According to PBEsol + Boltzmann transport with a constant mean free path, BaAl2Si2 in Pnma (r2SCAN-optimized geometry with lattice parameters b < a < c) (remark: not checked against measurements) has a transverse orbital magnetoresistance Δρ/ρ (averaged over three axes, with field times mean free path at 100 T nm) of 3.0 %, a transverse orbital magnetoresistance Δρ/ρ (averaged over three axes, with field times mean free path at 1000 T nm) of 140 %, a longitudinal orbital magnetoresistance Δρ/ρ (averaged over three axes, with field times mean free path at 100 T nm) of 1.1 % and a longitudinal orbital magnetoresistance Δρ/ρ (averaged over three axes, with field times mean free path at 1000 T nm) of 20 %.

According to r2SCAN + SOC + Boltzmann transport with a constant mean free path, Rb2LaNb2O7 in Cmcm (r2SCAN structure, axes c < b < a) (remark: not checked against measurements) has a transverse orbital magnetoresistance Δρ/ρ (averaged over three axes, with field times mean free path at 100 T nm) of 0.51 %, a transverse orbital magnetoresistance Δρ/ρ (averaged over three axes, with field times mean free path at 1000 T nm) of 29 %, a longitudinal orbital magnetoresistance Δρ/ρ (averaged over three axes, with field times mean free path at 100 T nm) of 0.32 % and a longitudinal orbital magnetoresistance Δρ/ρ (averaged over three axes, with field times mean free path at 1000 T nm) of 14 %.

At the LAK + Boltzmann transport with a constant mean free path level, Mg4Ir7As6 in Im-3m (structure optimized with r2SCAN) (remark: not checked against measurements) shows a transverse orbital magnetoresistance Δρ/ρ (averaged over three axes, with field times mean free path at 100 T nm) of 3.0 %, a transverse orbital magnetoresistance Δρ/ρ (averaged over three axes, with field times mean free path at 1000 T nm) of 47 %, a longitudinal orbital magnetoresistance Δρ/ρ (averaged over three axes, with field times mean free path at 100 T nm) of 1.7 % and a longitudinal orbital magnetoresistance Δρ/ρ (averaged over three axes, with field times mean free path at 1000 T nm) of 20 %.

At the r2SCAN + Boltzmann transport with a constant mean free path level, TaNiB in Cmcm (geometry optimized at the r²SCAN level, axis convention c < a < b) (remark: not checked against measurements) shows a transverse orbital magnetoresistance Δρ/ρ (averaged over three axes, with field times mean free path at 100 T nm) of 1.3 %, a transverse orbital magnetoresistance Δρ/ρ (averaged over three axes, with field times mean free path at 1000 T nm) of 45 %, a longitudinal orbital magnetoresistance Δρ/ρ (averaged over three axes, with field times mean free path at 100 T nm) of 0.50 % and a longitudinal orbital magnetoresistance Δρ/ρ (averaged over three axes, with field times mean free path at 1000 T nm) of 12 %.

At the LAK + Boltzmann transport with a constant mean free path level, LaOs2B2 in Fddd (crystal structure from r²SCAN, cell edges a, b, c in order of increasing length) (remark: not checked against measurements) shows a transverse orbital magnetoresistance Δρ/ρ (averaged over three axes, with field times mean free path at 100 T nm) of 1.5 %, a transverse orbital magnetoresistance Δρ/ρ (averaged over three axes, with field times mean free path at 1000 T nm) of 39 %, a longitudinal orbital magnetoresistance Δρ/ρ (averaged over three axes, with field times mean free path at 100 T nm) of 0.46 % and a longitudinal orbital magnetoresistance Δρ/ρ (averaged over three axes, with field times mean free path at 1000 T nm) of 9.2 %.

At the PBEsol + Boltzmann transport with a constant mean free path level, triclinic IrTe2 (crystal structure from r²SCAN, cell edges a, b, c in order of increasing length) (remark: not checked against measurements; without dispersion, so weakly bound layers or chains may lie too far apart) shows a transverse orbital magnetoresistance Δρ/ρ (averaged over three axes, with field times mean free path at 100 T nm) of 3.5 %, a transverse orbital magnetoresistance Δρ/ρ (averaged over three axes, with field times mean free path at 1000 T nm) of 92 %, a longitudinal orbital magnetoresistance Δρ/ρ (averaged over three axes, with field times mean free path at 100 T nm) of 1.6 % and a longitudinal orbital magnetoresistance Δρ/ρ (averaged over three axes, with field times mean free path at 1000 T nm) of 28 %.

At the LAK + Boltzmann transport with a constant mean free path level, B2 MgHg (structure optimized with r2SCAN) (remark: not checked against measurements) shows a transverse orbital magnetoresistance Δρ/ρ (averaged over three axes, with field times mean free path at 100 T nm) of 1.5 %, a transverse orbital magnetoresistance Δρ/ρ (averaged over three axes, with field times mean free path at 1000 T nm) of 34 %, a longitudinal orbital magnetoresistance Δρ/ρ (averaged over three axes, with field times mean free path at 100 T nm) of 0.86 % and a longitudinal orbital magnetoresistance Δρ/ρ (averaged over three axes, with field times mean free path at 1000 T nm) of 21 %.

At the PBEsol + Boltzmann transport with a constant mean free path level, Lu2NiSn6 in Cmmm (r²SCAN meta-GGA geometry, axes labelled b, c, a from longest to shortest) (remark: not checked against measurements) shows a transverse orbital magnetoresistance Δρ/ρ (averaged over three axes, with field times mean free path at 100 T nm) of 3.2 %, a transverse orbital magnetoresistance Δρ/ρ (averaged over three axes, with field times mean free path at 1000 T nm) of 80 %, a longitudinal orbital magnetoresistance Δρ/ρ (averaged over three axes, with field times mean free path at 100 T nm) of 1.4 % and a longitudinal orbital magnetoresistance Δρ/ρ (averaged over three axes, with field times mean free path at 1000 T nm) of 22 %.

According to PBEsol + Boltzmann transport with a constant mean free path, HfGeTe in P4/nmm (r2SCAN structure) (remark: not checked against measurements) has a transverse orbital magnetoresistance Δρ/ρ (averaged over three axes, with field times mean free path at 100 T nm) of 3.2 %, a transverse orbital magnetoresistance Δρ/ρ (averaged over three axes, with field times mean free path at 1000 T nm) of 100 %, a longitudinal orbital magnetoresistance Δρ/ρ (averaged over three axes, with field times mean free path at 100 T nm) of 2.9 % and a longitudinal orbital magnetoresistance Δρ/ρ (averaged over three axes, with field times mean free path at 1000 T nm) of 63 %.

At the r2SCAN + Boltzmann transport with a constant mean free path level, Ca7Ni4Sn13 in P4/m (structure optimized with r2SCAN) (remark: not checked against measurements) shows a transverse orbital magnetoresistance Δρ/ρ (averaged over three axes, with field times mean free path at 100 T nm) of 4.1 %, a transverse orbital magnetoresistance Δρ/ρ (averaged over three axes, with field times mean free path at 1000 T nm) of 84 %, a longitudinal orbital magnetoresistance Δρ/ρ (averaged over three axes, with field times mean free path at 100 T nm) of 2.0 % and a longitudinal orbital magnetoresistance Δρ/ρ (averaged over three axes, with field times mean free path at 1000 T nm) of 22 %.

At the LAK + Boltzmann transport with a constant mean free path level, BaPdSb2 in Cmcm (r²SCAN meta-GGA geometry, axes labelled b, c, a from longest to shortest) (remark: not checked against measurements; without dispersion, so weakly bound layers or chains may lie too far apart) shows a transverse orbital magnetoresistance Δρ/ρ (averaged over three axes, with field times mean free path at 100 T nm) of 3.6 %, a transverse orbital magnetoresistance Δρ/ρ (averaged over three axes, with field times mean free path at 1000 T nm) of 67 %, a longitudinal orbital magnetoresistance Δρ/ρ (averaged over three axes, with field times mean free path at 100 T nm) of 1.7 % and a longitudinal orbital magnetoresistance Δρ/ρ (averaged over three axes, with field times mean free path at 1000 T nm) of 25 %.

According to r2SCAN + Boltzmann transport with a constant mean free path, lacunar spinel GaNb4S8 (structure optimized with r2SCAN) (remark: not checked against measurements) has a transverse orbital magnetoresistance Δρ/ρ (averaged over three axes, with field times mean free path at 100 T nm) of 0.83 %, a transverse orbital magnetoresistance Δρ/ρ (averaged over three axes, with field times mean free path at 1000 T nm) of 29 %, a longitudinal orbital magnetoresistance Δρ/ρ (averaged over three axes, with field times mean free path at 100 T nm) of 0.14 % and a longitudinal orbital magnetoresistance Δρ/ρ (averaged over three axes, with field times mean free path at 1000 T nm) of 2.0 %.

At the HSE06 + Boltzmann transport with a constant mean free path level, Y2ReC2 in Pnma (r2SCAN structure, axes b < a < c) (remark: not checked against measurements) shows a transverse orbital magnetoresistance Δρ/ρ (averaged over three axes, with field times mean free path at 100 T nm) of 1.5 %, a transverse orbital magnetoresistance Δρ/ρ (averaged over three axes, with field times mean free path at 1000 T nm) of 34 %, a longitudinal orbital magnetoresistance Δρ/ρ (averaged over three axes, with field times mean free path at 100 T nm) of 0.67 % and a longitudinal orbital magnetoresistance Δρ/ρ (averaged over three axes, with field times mean free path at 1000 T nm) of 15 %.

According to r2SCAN + SOC + Boltzmann transport with a constant mean free path, SrPtSi in P2_13 (structure optimized with r2SCAN) (remark: not checked against measurements) has a transverse orbital magnetoresistance Δρ/ρ (averaged over three axes, with field times mean free path at 100 T nm) of 1.2 %, a transverse orbital magnetoresistance Δρ/ρ (averaged over three axes, with field times mean free path at 1000 T nm) of 45 %, a longitudinal orbital magnetoresistance Δρ/ρ (averaged over three axes, with field times mean free path at 100 T nm) of 0.43 % and a longitudinal orbital magnetoresistance Δρ/ρ (averaged over three axes, with field times mean free path at 1000 T nm) of 6.8 %.

At the PBEsol + Boltzmann transport with a constant mean free path level, La3Al11 in Immm (r2SCAN structure, axes a < b < c) (remark: not checked against measurements) shows a transverse orbital magnetoresistance Δρ/ρ (averaged over three axes, with field times mean free path at 100 T nm) of 7.0 %, a transverse orbital magnetoresistance Δρ/ρ (averaged over three axes, with field times mean free path at 1000 T nm) of 110 %, a longitudinal orbital magnetoresistance Δρ/ρ (averaged over three axes, with field times mean free path at 100 T nm) of 3.8 % and a longitudinal orbital magnetoresistance Δρ/ρ (averaged over three axes, with field times mean free path at 1000 T nm) of 40 %.

According to r2SCAN + SOC + Boltzmann transport with a constant mean free path, half-Heusler MgCuSn (structure optimized with r2SCAN) (remark: not checked against measurements) has a transverse orbital magnetoresistance Δρ/ρ (averaged over three axes, with field times mean free path at 100 T nm) of 0.62 %, a transverse orbital magnetoresistance Δρ/ρ (averaged over three axes, with field times mean free path at 1000 T nm) of 21 %, a longitudinal orbital magnetoresistance Δρ/ρ (averaged over three axes, with field times mean free path at 100 T nm) of 0.61 % and a longitudinal orbital magnetoresistance Δρ/ρ (averaged over three axes, with field times mean free path at 1000 T nm) of 17 %.

At the HSE06 + Boltzmann transport with a constant mean free path level, MoCo2B4 in Immm (r2SCAN structure, axes a < b < c) (remark: not checked against measurements) shows a transverse orbital magnetoresistance Δρ/ρ (averaged over three axes, with field times mean free path at 100 T nm) of 0.58 %, a transverse orbital magnetoresistance Δρ/ρ (averaged over three axes, with field times mean free path at 1000 T nm) of 24 %, a longitudinal orbital magnetoresistance Δρ/ρ (averaged over three axes, with field times mean free path at 100 T nm) of 0.26 % and a longitudinal orbital magnetoresistance Δρ/ρ (averaged over three axes, with field times mean free path at 1000 T nm) of 11 %.

According to LAK + Boltzmann transport with a constant mean free path, Ti3Rh5 in Pbam (r2SCAN structure, axes c < a < b) (remark: not checked against measurements) has a transverse orbital magnetoresistance Δρ/ρ (averaged over three axes, with field times mean free path at 100 T nm) of 2.1 %, a transverse orbital magnetoresistance Δρ/ρ (averaged over three axes, with field times mean free path at 1000 T nm) of 43 %, a longitudinal orbital magnetoresistance Δρ/ρ (averaged over three axes, with field times mean free path at 100 T nm) of 0.88 % and a longitudinal orbital magnetoresistance Δρ/ρ (averaged over three axes, with field times mean free path at 1000 T nm) of 16 %.

At the HSE06 + Boltzmann transport with a constant mean free path level, SrAu2Si2 in I4/mmm (r2SCAN structure) (remark: not checked against measurements) shows a transverse orbital magnetoresistance Δρ/ρ (averaged over three axes, with field times mean free path at 100 T nm) of 0.67 %, a transverse orbital magnetoresistance Δρ/ρ (averaged over three axes, with field times mean free path at 1000 T nm) of 22 %, a longitudinal orbital magnetoresistance Δρ/ρ (averaged over three axes, with field times mean free path at 100 T nm) of 0.25 % and a longitudinal orbital magnetoresistance Δρ/ρ (averaged over three axes, with field times mean free path at 1000 T nm) of 9.8 %.

At the LAK + Boltzmann transport with a constant mean free path level, Ni2SnP in Pnma (relaxed using the r2SCAN functional, b the shortest axis and a the longest) (remark: not checked against measurements) shows a transverse orbital magnetoresistance Δρ/ρ (averaged over three axes, with field times mean free path at 100 T nm) of 2.7 %, a transverse orbital magnetoresistance Δρ/ρ (averaged over three axes, with field times mean free path at 1000 T nm) of 43 %, a longitudinal orbital magnetoresistance Δρ/ρ (averaged over three axes, with field times mean free path at 100 T nm) of 1.2 % and a longitudinal orbital magnetoresistance Δρ/ρ (averaged over three axes, with field times mean free path at 1000 T nm) of 14 %.

At the HSE06 + Boltzmann transport with a constant mean free path level, bcc Na (structure optimized with r2SCAN) (remark: not checked against measurements) shows a transverse orbital magnetoresistance Δρ/ρ (averaged over three axes, with field times mean free path at 100 T nm) of 0.00 %, a transverse orbital magnetoresistance Δρ/ρ (averaged over three axes, with field times mean free path at 1000 T nm) of 0.00 %, a longitudinal orbital magnetoresistance Δρ/ρ (averaged over three axes, with field times mean free path at 100 T nm) of 0.00 % and a longitudinal orbital magnetoresistance Δρ/ρ (averaged over three axes, with field times mean free path at 1000 T nm) of 0.00 %.

According to LAK + Boltzmann transport with a constant mean free path, Ba5Al5Sn in P-6m2 (structure optimized with r2SCAN) (remark: not checked against measurements) has a transverse orbital magnetoresistance Δρ/ρ (averaged over three axes, with field times mean free path at 100 T nm) of 0.96 %, a transverse orbital magnetoresistance Δρ/ρ (averaged over three axes, with field times mean free path at 1000 T nm) of 27 %, a longitudinal orbital magnetoresistance Δρ/ρ (averaged over three axes, with field times mean free path at 100 T nm) of 0.19 % and a longitudinal orbital magnetoresistance Δρ/ρ (averaged over three axes, with field times mean free path at 1000 T nm) of 2.9 %.

At the r2SCAN + SOC + Boltzmann transport with a constant mean free path level, Mo3CoB3 in Cmcm (crystal structure from r²SCAN, cell edges a, b, c in order of increasing length) (remark: not checked against measurements) shows a transverse orbital magnetoresistance Δρ/ρ (averaged over three axes, with field times mean free path at 100 T nm) of 3.9 %, a transverse orbital magnetoresistance Δρ/ρ (averaged over three axes, with field times mean free path at 1000 T nm) of 86 %, a longitudinal orbital magnetoresistance Δρ/ρ (averaged over three axes, with field times mean free path at 100 T nm) of 1.6 % and a longitudinal orbital magnetoresistance Δρ/ρ (averaged over three axes, with field times mean free path at 1000 T nm) of 24 %.

At the r2SCAN + SOC + Boltzmann transport with a constant mean free path level, CaAl2Ge2 in P-3m1 (structure optimized with r2SCAN) (remark: not checked against measurements; its Fermi surface is small, so slight doping could change this greatly) shows a transverse orbital magnetoresistance Δρ/ρ (averaged over three axes, with field times mean free path at 100 T nm) of 3.9 %, a transverse orbital magnetoresistance Δρ/ρ (averaged over three axes, with field times mean free path at 1000 T nm) of 180 %, a longitudinal orbital magnetoresistance Δρ/ρ (averaged over three axes, with field times mean free path at 100 T nm) of 1.0 % and a longitudinal orbital magnetoresistance Δρ/ρ (averaged over three axes, with field times mean free path at 1000 T nm) of 16 %.

At the PBEsol + Boltzmann transport with a constant mean free path level, PdGa5 in I4/mcm (structure optimized with r2SCAN) (remark: not checked against measurements) shows a transverse orbital magnetoresistance Δρ/ρ (averaged over three axes, with field times mean free path at 100 T nm) of 3.8 %, a transverse orbital magnetoresistance Δρ/ρ (averaged over three axes, with field times mean free path at 1000 T nm) of 110 %, a longitudinal orbital magnetoresistance Δρ/ρ (averaged over three axes, with field times mean free path at 100 T nm) of 1.8 % and a longitudinal orbital magnetoresistance Δρ/ρ (averaged over three axes, with field times mean free path at 1000 T nm) of 29 %.

At the HSE06 + Boltzmann transport with a constant mean free path level, Co4SnSb12 in Im-3 (structure optimized with r2SCAN) (remark: not checked against measurements) shows a transverse orbital magnetoresistance Δρ/ρ (averaged over three axes, with field times mean free path at 100 T nm) of 3.6 %, a transverse orbital magnetoresistance Δρ/ρ (averaged over three axes, with field times mean free path at 1000 T nm) of 69 %, a longitudinal orbital magnetoresistance Δρ/ρ (averaged over three axes, with field times mean free path at 100 T nm) of 1.9 % and a longitudinal orbital magnetoresistance Δρ/ρ (averaged over three axes, with field times mean free path at 1000 T nm) of 23 %.

At the r2SCAN + SOC + Boltzmann transport with a constant mean free path level, NiGe2 in Cmce (DFT structure at the r2SCAN level, a axis longest and c shortest) (remark: not checked against measurements) shows a transverse orbital magnetoresistance Δρ/ρ (averaged over three axes, with field times mean free path at 100 T nm) of 2.5 %, a transverse orbital magnetoresistance Δρ/ρ (averaged over three axes, with field times mean free path at 1000 T nm) of 57 %, a longitudinal orbital magnetoresistance Δρ/ρ (averaged over three axes, with field times mean free path at 100 T nm) of 0.82 % and a longitudinal orbital magnetoresistance Δρ/ρ (averaged over three axes, with field times mean free path at 1000 T nm) of 15 %.

At the r2SCAN + SOC + Boltzmann transport with a constant mean free path level, NiPdAs in P-62m (structure optimized with r2SCAN) (remark: not checked against measurements) shows a transverse orbital magnetoresistance Δρ/ρ (averaged over three axes, with field times mean free path at 100 T nm) of 2.1 %, a transverse orbital magnetoresistance Δρ/ρ (averaged over three axes, with field times mean free path at 1000 T nm) of 48 %, a longitudinal orbital magnetoresistance Δρ/ρ (averaged over three axes, with field times mean free path at 100 T nm) of 0.93 % and a longitudinal orbital magnetoresistance Δρ/ρ (averaged over three axes, with field times mean free path at 1000 T nm) of 18 %.

According to r2SCAN + Boltzmann transport with a constant mean free path, Zr9Pt11 in I4/m (structure optimized with r2SCAN) (remark: not checked against measurements) has a transverse orbital magnetoresistance Δρ/ρ (averaged over three axes, with field times mean free path at 100 T nm) of 3.9 %, a transverse orbital magnetoresistance Δρ/ρ (averaged over three axes, with field times mean free path at 1000 T nm) of 89 %, a longitudinal orbital magnetoresistance Δρ/ρ (averaged over three axes, with field times mean free path at 100 T nm) of 1.8 % and a longitudinal orbital magnetoresistance Δρ/ρ (averaged over three axes, with field times mean free path at 1000 T nm) of 28 %.

At the r2SCAN + Boltzmann transport with a constant mean free path level, Ti2Ga3 in P4/m (structure optimized with r2SCAN) (remark: not checked against measurements) shows a transverse orbital magnetoresistance Δρ/ρ (averaged over three axes, with field times mean free path at 100 T nm) of 2.0 %, a transverse orbital magnetoresistance Δρ/ρ (averaged over three axes, with field times mean free path at 1000 T nm) of 56 %, a longitudinal orbital magnetoresistance Δρ/ρ (averaged over three axes, with field times mean free path at 100 T nm) of 0.71 % and a longitudinal orbital magnetoresistance Δρ/ρ (averaged over three axes, with field times mean free path at 1000 T nm) of 18 %.

At the r2SCAN + SOC + Boltzmann transport with a constant mean free path level, alpha-Ta3Ge (structure optimized with r2SCAN) (remark: not checked against measurements) shows a transverse orbital magnetoresistance Δρ/ρ (averaged over three axes, with field times mean free path at 100 T nm) of 4.0 %, a transverse orbital magnetoresistance Δρ/ρ (averaged over three axes, with field times mean free path at 1000 T nm) of 120 %, a longitudinal orbital magnetoresistance Δρ/ρ (averaged over three axes, with field times mean free path at 100 T nm) of 1.7 % and a longitudinal orbital magnetoresistance Δρ/ρ (averaged over three axes, with field times mean free path at 1000 T nm) of 29 %.

According to r2SCAN + SOC + Boltzmann transport with a constant mean free path, YAgSn in P63mc (r2SCAN structure) (remark: not checked against measurements) has a transverse orbital magnetoresistance Δρ/ρ (averaged over three axes, with field times mean free path at 100 T nm) of 1.3 %, a transverse orbital magnetoresistance Δρ/ρ (averaged over three axes, with field times mean free path at 1000 T nm) of 86 %, a longitudinal orbital magnetoresistance Δρ/ρ (averaged over three axes, with field times mean free path at 100 T nm) of 0.19 % and a longitudinal orbital magnetoresistance Δρ/ρ (averaged over three axes, with field times mean free path at 1000 T nm) of 6.2 %.